{"compound": "Ga on Hf's site near the interface of amorphous HfO2 on amorphous In3GaZn2O8", "system": "5.8 Å into the amorphous HfO2 from interface 2, at a site bonded to 6 O", "method": "r²SCAN", "remark": "one site in one model; involves a charge at which the stack's own anions bond to each other; the same calculation in HSE06 missed its lab check", "(+1/-1) charge transition level above the a-In3GaZn2O8 VBM [eV]": 0.43}